DFT results

Within r²SCAN, tetragonal VCr7 (space group P4/mmm) is found to have an electronic DOS in a window of about ±0.2 eV centered on the Fermi energy of 0.506 states/eV per atom, an isotropic shear modulus μ (Hill approximation) of 129.0 GPa, an isotropic Young's modulus in the Voigt–Reuss–Hill (VRH) scheme of 333.8 GPa, a single-crystal elastic constant C11 of 429.7 GPa, a single-crystal elastic constant C12 of 231.6 GPa and a single-crystal elastic constant C13 of 144.5 GPa.
monoclinic La4As2SSe2 (space group C2/m) (+2% uniaxial strain along [010]) was studied in CHGNet 0.3.0 (machine-learned potential), where its volume equals 30.0 Å^3/atom.